First-principles data

Ba₄MgSe₅ (R-3m, no. 166) was studied in r²SCAN, where its average electron effective mass equals 0.45 m_0.
Cd₇S₄Te₃ (Imm2, no. 44) was studied in SOGGA, where its average electron effective mass equals 0.08 m_0.
Within r²SCAN, AgGaSe2O8 (C2/m) is found to have an average electron effective mass of 0.42 m_0.
Sr2PCl (R-3m) (on the lattice of Ba2PCl) was studied in GLLB-SC (remark: doubtful), where its average electron effective mass equals 0.62 m_0.
CaTlInCl₄ (Cm, no. 8) was studied in r²SCAN, where its average electron effective mass equals 0.62 m_0.
As₂SSe₂ (C2/m, no. 12) was studied in rVV10, where its average electron effective mass equals 0.13 m_0.
Within rSCAN, Sr2IrH5 (I4mm) (remark: doubtful) is found to have an average electron effective mass of 0.91 m_0.
MgCaGe₂P₄ (I-4, no. 82) was studied in optPBE-vdW, where its average electron effective mass equals 0.18 m_0.